Mn₄Mg₂As₃ in P4/nmm, #129 by r2SCAN meta-GGA → volume per atom 16.9 Å³ per atom
RhCuRb₂Cl₆ in Fm-3m, #225 by HSEsol → volume per atom 22.6 Å³ per atom
GdPt2Si2 in P4/nmm by r²SCAN+rVV10 (remark: the magnetic order is undecided) → largest local moment 7.09 μB, μ_0M_s 0.00 T, magnitude of the spin polarisation P at the Fermi energy 0.0 %, energy change from FM to the most stable non-FM ordering -2 meV per magnetic atom
Hf₂N₂Se in P-3m1, #164 by r2SCAN meta-GGA → volume per atom 15.0 Å³ per atom